Computed values

gaseous Cr(CO)4(SMe2), name: tetracarbonyl(dimethyl sulfide)chromium by ωB97M-V//ωB97X-D3(BJ) -> proportion of Cr 3d character in the extra electron's orbital in the optimised anion structure 37 %, proportion of C 2p character in the extra electron's orbital in the optimised anion structure 34 %, proportion of O 2p character in the extra electron's orbital in the optimised anion structure 14 %, fraction of the excess-electron orbital not spanned by the occupied free-atom shells at the anion equilibrium geometry 7 %, excess-electron orbital RMS radius (optimised anion) 2.0 angstrom